Computed values

DFT-PBE predicts that FeCo2Si6 (iron cobalt silicide) (P-3m1) has a density of states within about 0.2 eV of the Fermi energy of 0.520 states/eV per atom.